DFT results

compound & space group & case & theory & μ(Os) in the lowest-energy state [Bohr magnetons] & relaxation volume in the lowest-energy state [Å3] & minimum Os-Al distance in the ground state [angstrom] & minimum Os-Ta distance in the ground state [angstrom] \\
\hline
Ta2AlC & P63/mmc & Os migration by the interstitial mechanism & r²SCAN & 0 & 12.6 & 2.34 & 2.64 \\